First-principles data

Task: estimate the DFT-PBEsol result for Cu₂O (space group Imma, No. 74) (+1% biaxial strain parallel to (010), zero out-of-plane strain).
Answer: DOS within ~0.2 eV of E_F 0.148 states/eV per atom, strain energy 0.463 meV atom⁻¹ and mean in-plane normal stress in the tension-positive convention 0.930 GPa